Within hybrid DFT (HSE06), MoSSe (No. 164) is found to have a calculated lowest direct bandgap of 2.140 eV.
Within HSE06@PBE, HfSi$_{2}$N$_{4}$ (No. 9) (P = 4 GPa) is found to have a calculated energy gap of 3.23 eV.
Within DFT (PBEsol), Zn3SSeTe (P3m1) is found to have a ΔE$_{f}$ of -0.57 eV per atom.
Within DFT (r2SCAN), TlBi (No. 123) is found to have a D(E) averaged from about 0.4 eV below to about 0.4 eV above E$_{F}$ of 0.467 states/eV per atom.
HfWTi2O8 (Pm) (-1.5% uniaxial strain along [100]) was studied in DFT (r2SCAN), where its length of lattice vector a equals 4.651 Å, its b-axis length equals 3.023 Å, its length of lattice vector c equals 9.526 Å, its volumetric mass density equals 7.266 g/cm^3, its mean nearest-neighbor separation equals 1.966 Å and its minimum first-shell distance around W equals 1.889 Å.
Within DFT (PBEsol), BaPbTi$_{2}$O$_{6}$ (No. 25) is found to have a volume per atom of 12.7 Å³ per atom.
ScInN2 (I41/amd) was studied in DFT (PBEsol), where its energy relative to the Cm ordering equals 2.093 meV per atom.
silicon dioxide (No. 15) was studied in HSE06@PBE, where its calculated energy gap equals 7.40 eV. In experiments on SiO2 (phase not stated), the band gap is 9.0 eV (300 K).